Calculated properties

Task: estimate the DFT-r2SCAN result for Mg on Si's site in diamond cubic Si (Fd-3m) (charge -1, C3v but nearly Td symmetry).
Answer: mean distance from Mg to 3 Si neighbours (for the defect's Mg, 64-site cell, one k-point) 2.495 Å and net spin moment 1 μB